{"formula": "Mg5La2Sc(100) slab", "sg": "I4/mmm", "case": "12.5 Å thick film", "xc": "r2SCAN meta-GGA", "remark": "doubtful: the cell's symmetry or starting geometry may have kept it from a lower structure", "film thickness t from the outermost nuclear positions [angstrom]": 10.25}
{"formula": "laurionite-type HPbOI(010) slab", "case": "10.4 Å thick film", "xc": "HSE06 hybrid DFT", "film thickness t from the outermost nuclear positions [angstrom]": 9.926, "shortest interatomic distance d_min [angstrom]": 0.961}
{"formula": "Ga3Al2As2Sb3", "sg": "I-4m2", "case": "(100) surface, 8.4 Å film", "xc": "HSE06 hybrid DFT", "remark": "doubtful: the cells may differ in a second way, such as a distortion that only some of them made, so their differences needn't come from the stated change", "film thickness t from the outermost nuclear positions [angstrom]": 7.452}
{"formula": "SrBeSbH(11-20) slab", "sg": "P3m1", "case": "16.8 Å thick film", "xc": "HSE06 hybrid DFT", "film thickness t from the outermost nuclear positions [angstrom]": 16.70, "shortest interatomic distance d_min [angstrom]": 1.411}
{"formula": "K2PdNiH6", "sg": "P-3m1", "case": "(11-20) surface, 8.4 Å film", "xc": "r2SCAN meta-GGA", "film thickness t from the outermost nuclear positions [angstrom]": 7.456, "shortest interatomic distance d_min [angstrom]": 1.558}
{"formula": "MgTiAu4(010) slab", "sg": "Cmmm", "case": "8.6 Å thick film", "xc": "r2SCAN meta-GGA", "remark": "doubtful", "film thickness t from the outermost nuclear positions [angstrom]": 7.255}
{"formula": "beta-LiAlH4(001) slab", "case": "7.8 Å thick film", "xc": "HSE06 hybrid DFT", "film thickness t from the outermost nuclear positions [angstrom]": 6.940, "shortest interatomic distance d_min [angstrom]": 1.627}
{"formula": "NaBH4", "sg": "P42/nmc", "case": "(001) surface, 11.6 Å film", "xc": "HSE06 hybrid DFT", "remark": "doubtful: two programs disagree under PBEsol", "film thickness t from the outermost nuclear positions [angstrom]": 10.30}
{"formula": "K2NaIrH6(110) slab", "sg": "Fm-3m", "case": "5.7 Å thick film", "xc": "HSE06 hybrid DFT", "film thickness t from the outermost nuclear positions [angstrom]": 4.803, "shortest interatomic distance d_min [angstrom]": 1.641}
{"formula": "CaHOAt(010) slab", "sg": "C2/m", "case": "8.3 Å thick film", "xc": "HSE06 hybrid DFT", "film thickness t from the outermost nuclear positions [angstrom]": 7.094, "shortest interatomic distance d_min [angstrom]": 0.958}
{"formula": "CaCdPH(11-20) slab", "sg": "P6_3mc", "case": "8.4 Å thick film", "xc": "HSE06 hybrid DFT", "film thickness t from the outermost nuclear positions [angstrom]": 6.511, "shortest interatomic distance d_min [angstrom]": 1.823}
{"formula": "YbIn3(111) slab", "sg": "Pm-3m", "case": "7.9 Å thick film", "xc": "r2SCAN meta-GGA", "remark": "doubtful", "film thickness t from the outermost nuclear positions [angstrom]": 5.486}
{"formula": "BaMgBiH", "sg": "P3m1", "case": "(11-20) surface, 4.8 Å film", "xc": "HSE06 hybrid DFT", "film thickness t from the outermost nuclear positions [angstrom]": 3.232, "shortest interatomic distance d_min [angstrom]": 1.866}
{"formula": "fcc NpH2(111) slab", "case": "11.8 Å thick film", "xc": "DFT (PBEsol)", "remark": "not the ground state", "film thickness t from the outermost nuclear positions [angstrom]": 10.64, "shortest interatomic distance d_min [angstrom]": 2.179}
{"formula": "Cs5HBr4", "sg": "I4/mmm", "case": "(110) surface, 10.7 Å film", "xc": "HSE06 hybrid DFT", "film thickness t from the outermost nuclear positions [angstrom]": 7.314, "shortest interatomic distance d_min [angstrom]": 3.099}
{"formula": "β-SrHN(010) slab", "case": "7.8 Å thick film", "xc": "DFT (PBEsol)", "film thickness t from the outermost nuclear positions [angstrom]": 7.252, "shortest interatomic distance d_min [angstrom]": 1.041}
{"formula": "FrNaH2(100) slab", "sg": "P4/nmm", "case": "9.0 Å thick film", "xc": "HSE06 hybrid DFT", "film thickness t from the outermost nuclear positions [angstrom]": 6.957, "shortest interatomic distance d_min [angstrom]": 2.205}
{"formula": "Na2PdH6(111) slab", "sg": "Fm-3m", "case": "16.7 Å thick film", "xc": "HSE06 hybrid DFT", "film thickness t from the outermost nuclear positions [angstrom]": 14.53, "shortest interatomic distance d_min [angstrom]": 1.616}
{"formula": "Hf2PdH2(101) slab", "sg": "I4/mmm", "case": "6.1 Å thick film", "xc": "r2SCAN meta-GGA", "film thickness t from the outermost nuclear positions [angstrom]": 5.094, "shortest interatomic distance d_min [angstrom]": 1.909}
{"formula": "Rb2CdZn2O4(110) slab", "sg": "C2/m", "case": "6.5 Å thick film", "xc": "HSE06 hybrid DFT", "film thickness t from the outermost nuclear positions [angstrom]": 6.313, "shortest interatomic distance d_min [angstrom]": 1.827}
{"formula": "YbAl2Ge2(0001) slab", "sg": "P-3m1", "case": "20.2 Å thick film", "xc": "r2SCAN meta-GGA", "remark": "doubtful", "film thickness t from the outermost nuclear positions [angstrom]": 18.43}
{"formula": "Ba2OHI(100) slab", "sg": "C2/m", "case": "6.1 Å thick film", "xc": "HSE06 hybrid DFT", "film thickness t from the outermost nuclear positions [angstrom]": 4.608, "shortest interatomic distance d_min [angstrom]": 2.445}
{"formula": "Sc4S(10-11) slab", "sg": "R-3m", "case": "8.8 Å thick film", "xc": "r2SCAN meta-GGA", "remark": "doubtful: the cells may differ in a second way, such as a distortion that only some of them made, so their differences needn't come from the stated change", "film thickness t from the outermost nuclear positions [angstrom]": 6.877, "shortest interatomic distance d_min [angstrom]": 2.508}
{"formula": "CsH(10-10) slab", "sg": "P6_3/mmc", "case": "11.2 Å thick film", "xc": "HSE06 hybrid DFT", "film thickness t from the outermost nuclear positions [angstrom]": 9.656, "shortest interatomic distance d_min [angstrom]": 3.017}